HSE06 ΔSCF on r2SCAN+rVV10 geometries predicts that a C atom (in C2H5O2; bonded to 3 H and C) of reacted acetic acid (turned into C2H5O2 (with H from the slab, on Si)) on Si$_{0.5}$Ge$_{0.5}$(100)-(2×1) with the dangling bond of every dimer atom saturated by one H (coverage 0.82 per nm²) (remark: not checked against measurements; one random arrangement of the alloy; other products may be lower) has a C 1s core-electron binding energy shift (ΔCEBE) relative to C bound to 3 H and C in an isolated AcOH molecule of -1.67 eV.
r2SCAN-D4//ωB97X-D3(BJ) predicts that GeClI⁺ formation from gas-phase GeClI$_2$ (e⁻ + GeClI$_2$ → GeClI⁺ + I + 2e⁻) (remark: not checked against measurements) has a thermochemical threshold at 0 K of 10.43 eV.
optB86b-vdW on r2SCAN geometries predicts that vacancy-mediated migration of platinum in molybdenum disilicide (MoSi$_2$) (I4/mmm, #139) (on Mo's site, paired with a vacancy of Mo) (remark: the same calculation in r2SCAN missed its lab check; may not be converged with the cell's size; an upper bound) has a Q at fixed vacancy concentration of 5.55 eV.
DD-PBE0 on HSE06 geometries predicts that substitutional cobalt on the hafnium site in monoclinic hafnium oxide (P2$_1$/c, #14) (charge +2, spin 3/2, about C1 symmetry, nucleus: O with 1 Co at 1.84 Å and 2 Hf at 2.11 to 2.15 Å, 1.84 Å from the atom with the most spin) (remark: a lower, rearranged state exists; the ground state is unsure) has a ¹⁷O isotropic hyperfine coupling constant of -3.07 MHz, an electron–nuclear dipolar coupling constant T for ¹⁷O (A∥ = A$_{iso}$ + 2T) of 3.91 MHz, a quadrupolar coupling constant χ of oxygen-17 of -7.28 MHz and a local spin population from Voronoi analysis of 0.033 electrons.